compound & space group & system & theory & remark & result \\
\hline
MoSi2 & I4/mmm & free-standing 2.96 nm thick (101) film, 30 atomic layers, both faces Si-terminated and cut 0.99 Å above the next Mo layer, 300 K, current along [010] & RPBE on rescaled r²SCAN geometries & not checked against measurements & ballistic conductance per width 9.97 G₀/nm; ballistic conductance per cross-sectional area 0.258 ×10¹⁵ S/m²; ratio to the bulk's ballistic conductance per area 2.32; ratio to the bulk's conductivity (at the same constant relaxation time) 1.59 \\
AlN(10-10), with one NH2 on each top Al and one H on each top N & - & Cl atom (bonded to Hf; one of 4 alike) of intact adsorbed HfCl4, coverage 1.08 per nm² & HSE06 ΔSCF on r²SCAN+rVV10 geometries & not checked against measurements & core-level Cl 2p3/2 binding-energy shift (relative to Cl bonded to Hf in gaseous HfCl4) -3.68 eV \\
monoclinic HfO$_{2}$ & - & fluorine–nitrogen complex (F$_{O}$–N$_{O}$), charge -1, spin 1/2, on the O site with 4 Hf at a mean 2.20 Å and the O site with 3 Hf at a mean 2.08 Å, about C1 symmetry, nucleus: N with 4 Hf at 2.11 to 2.19 Å, part of the defect, 4.56 Å from the atom with the most spin & HSE06 hybrid DFT & - & isotropic ¹⁴N hyperfine coupling a 0.22 MHz; axial ¹⁴N hyperfine coupling b (A∥ = a + 2b) 0.07 MHz; quadrupole coupling eQVzz/h of ¹⁴N 0.41 MHz; field-gradient asymmetry η 0.14; net spin on the atom (in its Voronoi cell) 0.001 electrons \\
a-SiO$_{2}$ slab with 4.1 surface OH per nm² & - & methoxo(methyl)bis(methylcyclopentadienyl)hafnium adsorbed, 1.45 nm² cell & r²SCAN+rVV10 & one patch of a glass that a learned potential made; the reference surface relaxed to a lower form; the slab has a lower form & change in the cell's dipole moment on adsorption (positive if its positive end points outward) 0.32 e Å; zero-point correction to the adsorption energy 0.05 eV; harmonic entropy of adsorption (250 °C, 1 bar) -232 J/(mol K) \\
aqueous Si–N cleavage of the Si(NH$_{2}$)$_{3}$-NHSiH$_{3}$ cluster model of SiN_x with water as the reactant and H$_{3}$PO$_{4}$ as the promoter & - & 3 further explicit waters, etchant at 1 mol/L, associative path & PBE0-D3(BJ)/SMD//B3LYP-D4 & this method missed its lab check; probably overstates the barrier, as another protonated group would leave first; ωB97M-V's Si-N barriers are far below those from measured etch rates & Gibbs energy barrier at 25 °C (largest rise from the reactants or any minimum reached first, even off the path) 78.1 kJ/mol; log10 of the Eyring rate per bond in s⁻¹ (25 °C, 1 mol/L of etchant) -0.9 \\
H interstitial in amorphous InGaZnO$_{4}$ (cooling rate 270 K/ps) & - & - & r2SCAN meta-GGA & a learned potential made the glass; not checked against measurements & standard deviation over sites of the lowest single-hop barrier (charge +1, the proton moves to another O) 0.27 eV \\
gas-phase reaction SnMe3(NHEt) → SnMe3 + NHEt & - & - & ωB97M(2)//PBE0-D3(BJ) & not checked against measurements & bond dissociation enthalpy at 298 K 298.8 kJ/mol \\
unsupported orthorhombic TiO$_{2}$(100) film (α-PbO$_{2}$ type, Pbcn, 5 cation layers) & - & indexed on a 4.5 × 5.5 × 4.9 Å cell, bare & r²SCAN+rVV10 & not checked against measurements & spacing between cation layers 1 and 2 (counted from the surface, mean of both faces) 2.238 Å; spacing between cation layers 2 and 3 (counted from the surface, mean of both faces) 2.256 Å \\
wurtzite ZnO & - & substitutional selenium on the oxygen site, neutral, 1e20 defects/cm³ & PBEsol (partly with r²SCAN force constants) + T-matrix and Boltzmann transport & the same calculation in r2SCAN missed its lab check & mean phonon-defect scattering rate (1.5 THz) 13 ns⁻¹; mean phonon-defect scattering rate (2 THz) 120 ns⁻¹; mean phonon-defect scattering rate (3 THz) 44 ns⁻¹; mean phonon-defect scattering rate (4 THz) 42 ns⁻¹ \\
amorphous Si$_{3}$N$_{4}$ with surface densities of 4.3 NH$_{2}$ and 4.3 NH per nm² & - & reaction N-H* + SiH3(NiPr2) → N-SiH2(NiPr2)* + H2 (SiH3(NiPr2) = (diisopropylamino)silane), 1.16 nm² cell & optB88-vdW//r²SCAN+rVV10 & not checked against measurements; its edge-sharing tetrahedra may be unusually reactive; one patch of a glass that a learned potential made; the slab has a lower form & reaction energy (from the separated reactants to the adsorbed products) -1.05 eV; reaction energy (from the separated reactants to the separated products) -0.99 eV; reaction energy (from the separated reactants to the separated products, with the surface annealed) -1.25 eV; desorption energy of the gaseous product 0.06 eV \\
SiH$_{2}$Cl$_{2}$ on 1 ML OH-capped 4H-SiC(0001) (one OH atop each top Si) & - & coverage 1.02 per nm², intact & ωB97M-V//r²SCAN+rVV10 & not checked against measurements; an idealized termination & adsorption energy (negative if bound) -0.36 eV \\
the reaction N(CH3)2* → CH3NCH2* + H* on Mo(111) & - & - & optB88-vdW//rev-vdW-DF2 & the same calculation in rev-vdW-DF2 missed its lab check & activation barrier from the adsorbed reactant 0.68 eV \\
abstraction reaction SiH(CH$_{3}$)$_{3}$ + H → SiH(CH$_{2}$)(CH$_{3}$)$_{2}$ + H$_{2}$ in the gas phase & - & - & PW6B95-D3(BJ)//ωB97X-D3(BJ) & - & reaction enthalpy at 298 K -9.5 kJ/mol \\
TiN & No. 225 & vacancy-mediated palladium diffusion, on N's site, paired with a vacancy of N, rich limits set by the pure elements or spontaneous vacancies, ignoring other compounds & optB86b-vdW on r²SCAN geometries & the same calculation in r2SCAN missed its lab check; diffusion in real samples may be far faster & activation energy of diffusion with equilibrium vacancies (Ti-rich) 3.48 eV; activation energy of diffusion with equilibrium vacancies (N-rich) 5.99 eV \\
gas-phase dissociative electron attachment e⁻ + SnH2(PMe3) → SnH(PMe3)⁻ + H & - & - & ωB97M-V//ωB97X-D3(BJ) & not checked against measurements; a ground state's spin is unsure & thermochemical threshold energy at 0 K 2.33 eV \\
Si–Si scission by aqueous N(CH$_{3}$)$_{4}$⁺/OH⁻ in SiH$_{2}$(SiH$_{3}$)-SiH$_{3}$ (Si cluster model) & - & 3 further explicit waters, etchant at 1 mol/L, its parts already together, associative path & ωB97M-V/SMD//B3LYP-D4 & this method missed its lab check; the change with temperature is unreliable & Gibbs energy barrier at 80 °C (largest rise from the reactants or any minimum reached first) 56.4 kJ/mol; log10 of the Eyring rate per bond in s⁻¹ (80 °C, 1 mol/L of preassociated etchant) 4.5 \\
bare (111) face of copper & - & reaction CHO2* + H2O → HCOOH + OH* at a full inhibitor layer of HCOOH (bound by HCOOH → CHO2* + ½ H2; 6.7 per nm²), 1.48 nm² cell, gas at 10 Pa & transition-state theory on r²SCAN+rVV10 & this method missed its lab check on layers' densities and losses; includes a rearrangement of the surface & log10 of the net rate per site in s⁻¹, ignoring competing reactions (150 °C) 1.9; log10 of the net rate per site in s⁻¹, ignoring competing reactions (250 °C) 2.4; log10 of the net rate per site in s⁻¹, ignoring competing reactions (350 °C) 2.4; log10 of the net rate per site in s⁻¹, ignoring competing reactions (450 °C) 2.3 \\
carbon-doped germanium (Fd-3m) with a substitutional dopant concentration of 6.8×10²⁰ cm⁻³ (1.56 at.%) & - & periodic array of neutral dopants, at the undoped r2SCAN lattice, no spin-orbit coupling, conduction band edge taken at L & HSE06 on r²SCAN geometries & not checked against measurements & shift of the valence band edge on doping (aligned at the host's cores) -0.017 eV; spectral weight kept by the valence band edge 97 %; share of the valence band edge on C 1.2 %; shift of the conduction band edge on doping (aligned at the host's cores) -0.086 eV; spectral weight kept by the conduction band edge 95 %; share of the conduction band edge on C 1.1 % \\
two-atom system of uncharged Te and W in free space & - & lowest electronic state found, relative to the separate atoms & scalar-relativistic r²SCAN & not checked against measurements; lacks spin-orbit coupling, which matters here & interaction energy (1.1 Å apart) 195.0 eV; interaction energy (1.2 Å apart) 128.1 eV; interaction energy (1.3 Å apart) 85.07 eV; interaction energy (1.4 Å apart) 56.76 eV; interaction energy (1.5 Å apart) 37.31 eV; interaction energy (1.6 Å apart) 23.30 eV \\
gaseous Nb(O)Me3 & - & name: trimethyloxoniobium & ωB97X-D3(BJ) & - & Hirshfeld charge on the Nb atom 0.88 e; Hirshfeld charge on the O atom -0.40 e; Hirshfeld charge on each methyl ligand -0.16 e \\
gas-phase dissociative ionization e⁻ + BMe(AsH3) → BMe⁺ + AsH3 + 2 e⁻ & - & - & B2GP-PLYP-D3(BJ)//ωB97X-D3(BJ) & not checked against measurements; a ground state's spin is unsure & thermochemical threshold energy at 0 K 8.68 eV \\
H₃PO₄-assisted Si(NH₂)₃-NHSi(OH)₃ + H2O reaction (aqueous Si–N cleavage, silicon nitride cluster model) & - & plus 3 explicit H2O, etchant conc. 1 M, proceeding associatively & ωB97M-V/C-PCM//B3LYP-D4 & this method missed its lab check & Gibbs energy of the seventh intermediate relative to the separated reactants (adduct, 25 °C) -67.5 kJ/mol; Gibbs energy of the eighth transition state relative to the separated reactants (H transfer, 25 °C) -30.7 kJ/mol; Gibbs energy of the eighth intermediate relative to the separated reactants (adduct, 25 °C) -30.3 kJ/mol; Gibbs energy of the ninth transition state relative to the separated reactants (H transfer, 25 °C) -14.5 kJ/mol; Gibbs energy of the ninth intermediate relative to the separated reactants (adduct, 25 °C) -26.0 kJ/mol; Gibbs energy of the tenth transition state relative to the separated reactants (Si-N breaks, 25 °C) -11.6 kJ/mol \\
bare (110) face of tungsten & - & reaction Hf(OiPr)4 → C12H27HfO4* + H* (by C-H scission; Hf(OiPr)4 = tetraisopropoxohafnium), 1.48 nm² cell & rev-vdW-DF2//r²SCAN+rVV10 & not checked against measurements & reaction energy (from the separated reactants to the adsorbed products) -3.93 eV \\
XeF$_{2}$ on the 0.25 ML fcc-O (2×2) precovered Ir(111) surface & - & coverage 0.98 per nm², reacted: split into Xe (on Ir) and 2 × F (on Ir), 2 Xe-F bonds opened & r²SCAN+rVV10 & not checked against measurements; other products may be lower & reactive adsorption energy from the gas (negative if exothermic) -4.50 eV \\